DFT results

| Crystal | Space group | System | Theory | Conduction-band effective mass [m0] |
|---|---|---|---|---|
| orthorhombic MgZnSe2 | Cmmm, No. 65 | - | PBEsol | 0.15 |
| trigonal Sn2SSe3 | P3m1, No. 156 | -0.75% equibiaxial strain in (0001) | mBJ | 0.37 |